DFT results

Task: estimate the PBEsol on rescaled r2SCAN geometries result for (10-10) cleavage through a layer of substitutional Re on Ta sites in hexagonal tantalum nitride TaN in #187 (WC-type structure, 2.95 Re per nm² or 1 per 4 primitive surface cells, neutral cell, cleaved between planes 1.70 Å apart, N-terminated on one side and Ta-terminated on the other) (remark: not checked against measurements; may be of another magnetic state).
Answer: change in the rigid work of separation per Re atom (from the pure crystal's) -2.14 eV, peak traction (in rigid separation, estimated at r2SCAN's peak opening) 52.6 GPa and relative change in the peak traction (from the pure crystal's, estimated at r2SCAN's peak opening) -16.4 %